Relaxed structures from a DFT study of the aqueous cleavage of the Si-O bond of Si(OH)3-OSi(CH3)3 (a cluster model of a silylated oxide or low-k film) by water; 3 further explicit waters

They can include metastable forms and fragments. Learned potentials proposed many of the starting structures.

The reactants' complex (3 C, 20 H, 8 O and 2 Si atoms, singlet), relaxed in B3LYP-D4 in a continuum of water:
33
pbc="F F F"
C -1.216 1.761 2.432
Si -0.562 1.767 0.687
C 1.284 2.006 0.655
C -1.432 3.027 -0.371
O -0.883 0.263 -0.007
Si -1.39 -1.231 0.437
O -0.329 -1.894 1.482
O -2.866 -1.166 1.152
O -1.626 -2.131 -0.896
O 2.277 -1.679 0.92
O 2.18 -1.588 -1.809
O 0.349 0.272 -2.522
O 0.402 -3.668 -1.73
H -0.744 0.966 3.033
H -1.001 2.726 2.921
H -2.308 1.609 2.453
H 1.681 1.895 -0.367
H 1.788 1.27 1.303
H 1.547 3.014 1.016
H -1.065 2.992 -1.41
H -1.257 4.045 0.017
H -2.519 2.847 -0.383
H 0.646 -1.799 1.294
H -2.981 -0.589 1.921
H -0.888 -2.726 -1.202
H 2.325 -1.586 -0.063
H 2.657 -0.861 1.273
H 2.972 -1.558 -2.366
H 1.573 -0.873 -2.14
H -0.245 -0.068 -3.208
H -0.183 0.26 -1.696
H 0.677 -4.294 -1.042
H 1.136 -3.008 -1.786

The products' complex (3 C, 20 H, 8 O and 2 Si atoms, singlet), relaxed in B3LYP-D4 in a continuum of water:
33
pbc="F F F"
C -1.365 3.157 0.654
Si -1.149 1.717 -0.508
C -1.293 2.229 -2.296
C -2.363 0.354 -0.119
O 0.418 1.16 -0.233
Si 0.882 -1.524 2.262
O -0.397 -2.192 1.459
O 2.222 -2.215 1.66
O 0.702 -1.954 3.833
O -0.236 -2.818 -1.23
O 3.531 -1.062 -0.354
O 1.328 -0.741 -1.926
O 0.883 0.099 2.154
H -0.649 3.964 0.426
H -1.209 2.844 1.7
H -2.384 3.57 0.573
H -2.307 2.608 -2.509
H -0.572 3.025 -2.544
H -1.105 1.374 -2.967
H -2.313 0.073 0.946
H -2.157 -0.545 -0.723
H -3.395 0.68 -0.335
H -1.286 -1.853 1.644
H 2.722 -1.767 0.921
H 1.365 -1.66 4.476
H 0.755 -1.538 -1.76
H 0.201 -3.679 -1.313
H 2.806 -0.902 -1.007
H 3.853 -0.18 -0.113
H 1.318 -0.585 -2.882
H 0.76 0.499 -0.887
H 0.741 0.521 1.259
H -0.307 -2.658 -0.26

An intermediate (3 C, 20 H, 8 O and 2 Si atoms, singlet), relaxed in B3LYP-D4 in a continuum of water:
33
pbc="F F F"
C 0.067 3.003 -1.274
Si 1.228 1.782 -0.453
C 2.573 2.709 0.461
C 2.014 0.688 -1.756
O 0.416 0.883 0.657
Si -1.098 0.078 0.889
O -1.138 -0.402 -0.746
O -1.857 1.469 1.478
O -0.342 -1 2.009
O 0.55 -2.495 -1.234
O -2.755 -3.418 0.757
O -2.629 -0.809 1.118
O -0.236 -3.379 1.055
H 0.608 3.634 -2
H -0.741 2.483 -1.813
H -0.398 3.669 -0.528
H 3.16 3.338 -0.23
H 3.269 2.01 0.954
H 2.146 3.366 1.237
H 2.632 -0.097 -1.289
H 2.666 1.283 -2.418
H 1.254 0.196 -2.382
H -1.974 -0.83 -0.982
H -1.247 2.219 1.526
H 0.576 -0.723 2.16
H 0.022 -1.658 -1.157
H 1.477 -2.211 -1.27
H -2.792 -2.415 0.859
H -1.247 -3.545 0.893
H -3.067 -0.601 1.955
H -3.057 -3.606 -0.145
H -0.236 -2.466 1.535
H 0.158 -3.154 0.135

An intermediate (3 C, 20 H, 8 O and 2 Si atoms, singlet), relaxed in B3LYP-D4 in a continuum of water:
33
pbc="F F F"
C 0.469 1.105 -3.024
Si -0.204 1.295 -1.301
C 0.633 2.654 -0.346
C -2.047 1.567 -1.35
O -0.002 -0.19 -0.465
Si 1.563 -0.999 0.433
O 0.929 -2.476 -0.053
O 2.437 -0.135 -0.687
O 0.962 -0.226 1.796
O -1.493 0.807 2.453
O 2.864 -1.692 1.308
O -1.084 -3.5 1.598
O -2.183 -1.127 0.623
H 0.014 0.235 -3.526
H 0.224 2.003 -3.616
H 1.561 0.977 -3.03
H 1.721 2.505 -0.285
H 0.231 2.717 0.678
H 0.445 3.62 -0.844
H -2.264 2.498 -1.9
H -2.565 0.741 -1.863
H -2.469 1.665 -0.337
H 0.297 -2.43 -0.786
H 3.393 -0.179 -0.544
H 1.474 -0.435 2.592
H -1.62 0.66 3.402
H -0.578 0.488 2.262
H 3.339 -2.396 0.845
H -0.867 -0.574 -0.09
H -0.257 -3.257 1.126
H -0.858 -3.455 2.539
H -2.158 -0.481 1.367
H -1.907 -1.984 1.025

An intermediate (3 C, 20 H, 8 O and 2 Si atoms, singlet), relaxed in B3LYP-D4 in a continuum of water:
33
pbc="F F F"
C -2.032 0.726 -1.659
Si -0.322 0.047 -1.981
C 0.576 1.118 -3.22
C -0.415 -1.722 -2.564
O 0.541 0.038 -0.567
Si 1.069 0.959 0.683
O 2.598 1.413 0.02
O 0.614 2.548 0.93
O 1.679 0.07 1.981
O -0.826 1.279 4.102
O -1.506 -1.935 1.299
O -0.695 0.607 1.499
O 0.999 -2.596 2.133
H -2.619 0.753 -2.592
H -2.577 0.103 -0.932
H -1.982 1.752 -1.259
H 1.595 0.74 -3.405
H 0.659 2.155 -2.853
H 0.039 1.141 -4.183
H -0.972 -1.793 -3.513
H -0.93 -2.354 -1.821
H 0.592 -2.14 -2.727
H 3.023 0.718 -0.501
H 1.294 3.17 0.634
H 2.646 0.111 2.024
H -0.156 0.783 4.599
H -1.668 1.04 4.522
H -1.643 -2.193 0.375
H -0.63 -2.323 1.55
H -0.769 0.841 2.463
H -1.023 -0.331 1.398
H 1.297 -1.655 2.082
H 1.542 -3.067 1.483
